| formula | space group | system | theory | result |
|---|---|---|---|---|
| InSbO4(011) slab | P21/c | - | band alignment in G0W0 (on r2SCAN's bands) | G0W0 ionization potential of the most stable surface 9.26 eV; electron affinity χ at the G_0W_0 level 6.04 eV |
| Sr center in 10-nm-thick Ga25In11N36 | - | - | VASP (HSE06 on PBE+U geometries) | energy level above the valence-band maximum (VBM) 0.8286 eV; electron capture barrier 0.402 eV; log10 of the Shockley–Read–Hall lifetime -5.00 s; IQE at an injection current density of 1000 A cm⁻² 52.6 % |
| ⅔ CH3 + ⅓ Cl on Si(111) at −3% strain | - | - | Our DFT code (LDA) | ΔE_graft -0.131 eV per site |
| tetragonal Zn3P2 | - | - | r2SCAN meta-GGA | net magnetic moment μ 0.00 μB/atom |
| Pd2Ga3 | P-3m1 | interstitial H | r2SCAN meta-GGA | E_bind (single H interstitial) -0.82 eV; relaxation volume Ω_rel of an interstitial hydrogen atom 5.6 Å3; ΔM_tot of the cell on adding one H atom 0.00 μ_B |
| Tb2Ni2Cd3(010) slab | Cmmm | - | learned potential, on a structure that it relaxed and DFT didn't | E_ads(H) from an ML potential on its own relaxed geometry without DFT relaxation 0.24 eV; CH3 adsorption energy from a machine learning potential (structure relaxed with that potential, not DFT) 0.91 eV; MLIP-predicted ΔE_H* − ΔE_CH3* on a structure relaxed with the MLIP only -0.68 eV |
| HfSeS | F-43m | - | r2SCAN+rVV10 | net magnetic moment μ 0.00 μB/atom |
| SrPbSnF6 | Cmcm | - | r2SCAN+rVV10 | V/N 17.3 Å³/atom |